## cadmium ferrite (CdFe2O4)
r²SCAN+U results
rms displacement along one axis at 0 K (Cd): 0.037 Å
rms displacement along one axis at 0 K (Fe): 0.040 Å
rms displacement along one axis at 0 K (O): 0.054 Å

## SrCaCdP2 (strontium calcium cadmium phosphide) [Cmc21]
r²SCAN+rVV10 results
rms displacement along one axis at 0 K (Sr): 0.046 Å
rms displacement along one axis at 0 K (Ca): 0.051 Å
rms displacement along one axis at 0 K (Cd): 0.041 Å
rms displacement along one axis at 0 K (P): 0.052 Å

## TlCuZrS3 (thallium copper zirconium sulfide) [Cmcm]
DFT-r2SCAN results
rms displacement along one axis at 0 K (Tl): 0.050 Å
rms displacement along one axis at 0 K (Cu): 0.051 Å
rms displacement along one axis at 0 K (Zr): 0.041 Å
rms displacement along one axis at 0 K (S): 0.051 Å

## Cs3ZnCl5 (cesium zinc chloride) [I4/mcm]
r²SCAN+rVV10 results
rms displacement along one axis at 0 K (Cs): 0.051 Å
rms displacement along one axis at 0 K (Zn): 0.052 Å
rms displacement along one axis at 0 K (Cl): 0.069 Å

## C8H4K2O4 [P21/c]
r²SCAN+rVV10 results
rms displacement along one axis at 0 K (K): 0.063 Å
rms displacement along one axis at 0 K (H): 0.137 Å
rms displacement along one axis at 0 K (C): 0.064 Å
rms displacement along one axis at 0 K (O): 0.073 Å

## CuSnSbS4 [Imma]
DFT-r2SCAN results
rms displacement along one axis at 0 K (Cu): 0.054 Å
rms displacement along one axis at 0 K (Sn): 0.041 Å
rms displacement along one axis at 0 K (Sb): 0.043 Å
rms displacement along one axis at 0 K (S): 0.054 Å

## ThOs2Si2 (thorium osmium silicide) [I4/mmm]
DFT-r2SCAN results
rms displacement along one axis at 0 K (Th): 0.030 Å
rms displacement along one axis at 0 K (Os): 0.027 Å
rms displacement along one axis at 0 K (Si): 0.043 Å

## Ba2MgF6 (barium magnesium fluoride) [P-3m1]
DFT-r2SCAN results
rms displacement along one axis at 0 K (Ba): 0.037 Å
rms displacement along one axis at 0 K (Mg): 0.050 Å
rms displacement along one axis at 0 K (F): 0.066 Å

## AgBi2O4 [P4/ncc]
DFT-r2SCAN results
rms displacement along one axis at 0 K (Ag): 0.037 Å
rms displacement along one axis at 0 K (Bi): 0.034 Å
rms displacement along one axis at 0 K (O): 0.061 Å

## Ag5(PO4)Se [P4/nmm]
DFT-r2SCAN results
rms displacement along one axis at 0 K (Ag): 0.048 Å
rms displacement along one axis at 0 K (P): 0.043 Å
rms displacement along one axis at 0 K (O): 0.060 Å
rms displacement along one axis at 0 K (Se): 0.045 Å

## Ba2SrSb2 (barium strontium antimonide) [P-3m1]
r²SCAN+rVV10 results
rms displacement along one axis at 0 K (Ba): 0.044 Å
rms displacement along one axis at 0 K (Sr): 0.053 Å
rms displacement along one axis at 0 K (Sb): 0.043 Å

## Ag2CuFeO4 (silver copper iron oxide) [P2/m]
r²SCAN+U results
rms displacement along one axis at 0 K (Ag): 0.040 Å
rms displacement along one axis at 0 K (Cu): 0.037 Å
rms displacement along one axis at 0 K (Fe): 0.040 Å
rms displacement along one axis at 0 K (O): 0.053 Å